DFT results

Task: estimate the LAK on r2SCAN geometries result for an O atom (bonded to 2 In and 1 Ga at 1.85 to 2.25 Å) in In-Ga-O in the amorphous phase (In:Ga at. ratio 2:1) (undefected host, quenched structure no. 1) (remark: such values missed their lab check; a learned potential made the glass).
Answer: ¹⁷O NMR quadrupolar coupling parameter C_Q -2.32 MHz

Task: estimate the TASK on r2SCAN geometries result for InGaZnO4 (R3m) with Sn on 11.1% of the In sites (1.4×10²¹ cm⁻³) (crystal with Ga and Zn in separate layers, periodic array of neutral dopants, at the undoped r2SCAN lattice, no spin-orbit coupling) (remark: not checked against measurements).
Answer: dopant scattering strength for electrons 1.51 eV from the band edge at scattering vector 0.73 Å⁻¹, as rms matrix element times cell volume 46 eV Å³

Task: estimate the transition-state theory on rev-vdW-DF2//r2SCAN+rVV10 result for the reaction H2 → H* + H* (on the surface's metal atoms) on bare tetragonal W2N(001), of the β-Mo2N type (1.46 nm² surface unit cell, gas-phase pressure of 10 Pa) (remark: r2SCAN+rVV10 missed its lab check on barriers; its electronic state is in doubt; the slab has a lower form).
Answer: log10 of the backward rate constant (s⁻¹) at 250 °C 8.7 and lg of the reactive collision probability at the surface at 250 °C 0.0

Task: estimate the rev-vdW-DF2//r2SCAN+rVV10 result for the reaction triazole → C2H3N3* (with its ring open; triazole = 1,2,4-triazole) on bare W(110) (1.13 nm² cell) (remark: r2SCAN+rVV10 missed its lab check on barriers).
Answer: activation barrier relative to the adsorbed state 0.22 eV and apparent barrier (transition state vs. separated reactants) -1.96 eV

Task: estimate the r2SCAN on PBEsol geometries result for Cu interstitial at the 1/2⟨110⟩ edge dislocation in Cu in Fm-3m (1/2⟨110⟩(111) slip system, dislocation line along ⟨112⟩, one defect every 8.7 Å along the dislocation) (remark: this method missed its lab check; may not be converged with the cell's size).
Answer: binding energy to the dislocation (positive = attractive) 1.85 eV

Q: What does harmonic transition-state theory on r2SCAN+rVV10//rev-vdW-DF2 give for the reaction TiCpCl3* + H* → TiCl3* + CpH* on N/Ti-terminated TiN(100) (remark: the same calculation in rev-vdW-DF2 missed its lab check on barriers; the saddle is only one stage's, and another may be higher; DFT didn't follow the whole path)?
A: The log10 of the reverse reaction rate per site in s⁻¹ at unit coverages and 300 °C is 10.9.

Q: What does r2SCAN + spin-orbit coupling + Boltzmann transport give for TaPd2 in Immm (remark: the same calculation in r2SCAN missed its lab check)?
A: The electron mean free path λ along a at 295 K, from the ρλ product and the phonon-limited resistivity is 5.46 nm, the b-axis electron mean free path at 295 K, ρλ/ρ$_{ph}$ is 6.76 nm, the electron mean free path in the c direction at 295 K, as the ρλ product over the electron-phonon resistivity is 6.47 nm, the electron mean free path along [100], weighted by contribution to the current, at 295 K is 7.97 nm, the current-weighted electron mean free path along the b axis at 295 K is 7.85 nm and the c-axis electron mean free path at 295 K (current-weighted average) is 8.41 nm.

Task: estimate the r2SCAN+rVV10 result for the reaction C2H5O* → C2H4O + H* at a full inhibitor layer of ethanol (bound by EtOH → C2H5O* + ½ H2; 5.7 per nm²) on bare Ru(0001) surface (slab cell with a surface area of 1.57 nm²) (remark: this method missed its lab check on layers' densities and losses).
Answer: reaction barrier 0.62 eV, reaction energy excluding product desorption -0.02 eV, energy change of reaction, with the gaseous product released from the surface 1.34 eV and energy of desorption of the volatile product 1.37 eV

Task: estimate the scalar-relativistic r2SCAN result for an isolated pair of neutral La and Pt atoms (lowest electronic state found, the interaction energy over the bare nuclei's repulsion) (remark: not checked against measurements; r2SCAN's free La atom has a configuration that isn't the lowest in ωB97M-V; lacks spin-orbit coupling, which matters here).
Answer: φ(r = 1.2 Å) 0.00231, φ(r = 1.3 Å) 0.00153, φ(r = 1.4 Å) 0.000981, φ(r = 1.5 Å) 0.000600, φ(r = 1.6 Å) 0.000333 and φ(r = 1.8 Å) 1.09e-05

Q: What does r²SCAN give for diffusion of the interstitial C along the Σ3 (111)[1-10] symmetric tilt grain boundary in CsCl-type RhAl (remark: not checked against measurements)?
A: The activation energy for migration along [1-10] is 0.90 eV, the activation energy for migration along [11-2] is 0.90 eV, the minimum migration barrier over directions, relative to the bulk value is 0.33 eV and the migration barrier in the easiest direction minus the bulk's, plus the segregation energy is -1.82 eV.

Task: estimate the r2SCAN+rVV10 result for monoclinic (P21/c) ZrO2 with Si on 6.25% of the cation sites (clamped to the polar phase's (001) plane at -3% biaxial strain, in its own lowest orientation, one quasi-random Zr30Si2O64 cell) (remark: not checked against measurements).
Answer: total energy relative to the ferroelectric orthorhombic (Pca2_1) film -26.8 meV per formula unit

Task: estimate the ωB97M-V/C-PCM//B3LYP-D4 with no outer waters and a literature proton hydration energy result for the formation of [MoO$_3$F$_2$(H$_2$O)]²⁻ and H⁺ from [MoO$_2$F$_2$(OH)]⁻ and H$_2$O in water (remark: the same calculation in ωB97M-V/SMD missed its lab check).
Answer: pKa (25 °C) 14.5

Q: What does GGA-PBEsol give for HfO$_2$:Ce (Pca2₁, Ce on 6.25% of cation sites) ((001) film, -1% biaxial strain, Hf$_{30}$Ce$_2$O$_{64}$ SQS cell, homogeneous polarization switching via Pbcm with O crossing the cation planes) (remark: not checked against measurements)?
A: The barrier height for polarization switching is 157.1 meV per formula unit, the relative energy of the reversed state (initial state = 0, dopants not redistributed) is -0.2 meV per formula unit and the spontaneous polarization P$_s$ (half the switched charge along c) is 69.0 μC cm⁻².

Q: What does r²SCAN give for interstitial H in AlOs in Pm-3m (H at its preferred site, with 2 Os and 2 Al in its coordination shell)?
A: The minimum H-Os distance is 1.70 Å, the minimum H-Al distance is 1.84 Å and the separation of the hydrogen atom from the closest ideal H-neighboring osmium lattice site is 1.63 Å.

Task: estimate the r²SCAN result for a Ga atom (with a share of the trapped electrons; neighbours O at 1.84, 1.85 and 2.02 Å; nearest metal Ga at 2.51 Å; 1.67 Å from the defect) at an O vacancy (charge 0; the missing O was bonded to 1 In, 2 Ga and 1 Zn; nearest metals Ga at 1.7 Å, Ga at 1.7 Å, Zn at 1.8 Å, In at 2.7 Å and Ga at 3.2 Å) in amorphous In-Ga-Zn-O (In:Ga:Zn = 1:3:6) (remark: a learned potential made the glass).
Answer: excess s-electron population in the atomic sphere over that of the same atom in the absence of the defect 0.06

Q: What does transition-state theory on HSE06-D3(BJ)//r2SCAN+rVV10 give for the reaction O-H* + HfI4 → O-HfI3* + HI on a-TiO$_2$ slab with 4.1 surface OH per nm² (1.46 nm² surface unit cell, gas-phase pressure of 10 Pa) (remark: r2SCAN+rVV10 missed its lab check on sticking probabilities; one patch of a glass that a learned potential made)?
A: The log₁₀ of the net reaction rate per surface site (s⁻¹) at 150 °C, side reactions ignored is 3.9, the log₁₀ of the net reaction rate per surface site (s⁻¹) at 250 °C, side reactions ignored is 3.9, the log₁₀ of the net reaction rate per surface site (s⁻¹) at 350 °C, side reactions ignored is 3.9 and the log₁₀ of the net reaction rate per surface site (s⁻¹) at 450 °C, side reactions ignored is 3.9.

Task: estimate the r2SCAN+rVV10 result for the reaction Mo(C6H6)2 → C12H11Mo* + H* (by C-H scission) on bare Mo(110) surface (slab cell with a surface area of 1.12 nm²) (remark: this method missed its lab check on barriers; crowded by its periodic images; the adsorbed molecule has a nearly broken bond).
Answer: activation barrier relative to the adsorbed state 1.13 eV

Q: What does transition-state theory on rev-vdW-DF2//r2SCAN+rVV10 give for the reaction Ru(tmm)(CO)3 → Ru(tmm)(CO)2* + CO* (Ru(tmm)(CO)3 = tricarbonyl(trimethylenemethane)ruthenium) at a full inhibitor layer of butanethiol (bound by BuSH → C4H9S* + H*; 5.1 per nm²) on bare C54-phase TiSi$_2$(001) (1.57 nm² surface unit cell, gas-phase pressure of 10 Pa) (remark: not checked against measurements; a surface atom is drawn up, over an unknown barrier; from a constrained structure, not a true saddle; other bonds change too; the final products' energy is unknown; the slab has a lower form; with estimated vibrations)?
A: The log₁₀ of the net reaction rate per surface site (s⁻¹) at 150 °C, side reactions ignored is -45.9, the log₁₀ of the net reaction rate per surface site (s⁻¹) at 250 °C, side reactions ignored is -37.6 and the log₁₀ of the net reaction rate per surface site (s⁻¹) at 350 °C, side reactions ignored is -31.9.

Task: estimate the optB88-vdW//rev-vdW-DF2 result for AlCl adsorbed on Ni(111) (lateral cell area: 0.85 nm²) (remark: not checked against measurements; lies above a mixture of thinner and denser layers in rev-vdW-DF2).
Answer: integral adsorption energy per adsorbate at 2.4 nm⁻² (negative if bound) -2.93 eV

Q: What does ωB97M-V//PBE0-D3(BJ) give for the gas-phase reaction cyclo[C(CCH)CHCHCHCHCH] → cyclo[C(CCH)CHCHCCHCH] + H (remark: not checked against measurements)?
A: The 298 K enthalpy of reaction is 475.6 kJ mol⁻¹.

Task: estimate the r²SCAN result for ZrO$_2$ in the polar orthorhombic Pca2_1 structure with Y replacing 6.25% of the cations and O vacancies on 1.56% (compensating) and 3.12% (uncompensated) of the O sites (at zero stress, one Zr$_{30}$Y$_2$O$_{61}$ SQS realization, spatially uniform switching, roles of polar and spacer layers exchanged) (remark: not checked against measurements; an electronic state is unsure).
Answer: relative energy of the reversed state (initial state = 0, dopants not redistributed) 13.4 meV per formula unit and spontaneous polarization P$_s$ (half the switched charge along c) 49.3 μC cm⁻²

Task: estimate the ωB97M-V/SMD//B3LYP-D4 result for the aqueous cleavage of the B-O bond of B(OH)F-OSi(OH)3 (a cluster model of borosilicate glass) by acid hydrolysis with H3O⁺ (3 further explicit waters, etchant at 1 mol/L, associative path) (remark: this method missed its lab check; probably too high, as the hydronium must stay beside the bond).
Answer: electronic energy change from the isolated reactants to the product complex -37.2 kJ mol⁻¹

Task: estimate the GGA-PBEsol result for t-HfO$_2$ (P42/nmc) with 3.12% N on the anion sites and 1.56% compensating O vacancies (per O site) (no external stress, supercell composition Hf$_{32}$O$_{61}$N$_2$) (remark: not checked against measurements; the tetragonal cell is distorted, and is tetragonal only on average; the atoms moved further after the cell was relaxed, which leaves some stress).
Answer: tr(ε$_∞$)/3 5.26

Task: estimate the r2SCAN on HSE06 geometries result for a complex of O-site N and antisite Zn on the Ga sublattice in ZnGaInO$_4$ in P2/m (Ga and Zn ordered in rows, charge +3, spin 1/2, on the O site with 1 Ga and 3 In at a mean 2.15 Å, about C1 symmetry, nucleus: Ga with 5 O at 1.85 to 2.23 Å, 3.52 Å from the atom with the most spin) (remark: the isotropic part lacks core polarization; in a test radical the isotropic part was over 25% off the all-electron value).
Answer: isotropic hyperfine parameter a(⁶⁹Ga) 0.85 MHz and b(⁶⁹Ga) (axial hf term, A∥ = a + 2b) 0.41 MHz